Computed values

| compound | symmetry | system | functional | remark | net spin magnetic moment per cell [Bohr magnetons] | maximum spin magnetic moment on a single atom [Bohr magnetons] |
|---|---|---|---|---|---|---|
| rhombohedral NaICl2 | R-3m, No. 166 | neutral V_Cl defect, supercell of 28 atoms | SCAN+rVV10 | - | 1 | 0.145 |
| beta-V2O5 | P2_1/m, No. 11 | Ir_V defect (4-fold site), 1 in every 8 substituted | r²SCAN+rVV10 | - | 2 | 0.778 |
| monoclinic Sr2CrNbO6 | C2/m, No. 12 | neutral V_Sr defect, supercell of 30 atoms | r2SCAN meta-GGA | not the ground state | 7 | 2.077 |
| trigonal Mg2Cd2S3Te | P3m1, No. 156 | P_Te defect, 1 in every 4 substituted | r²SCAN+rVV10 | doubtful: the moment doesn't fit the electron count, so bands are partly filled on this k-mesh | 0.556 | 0.151 |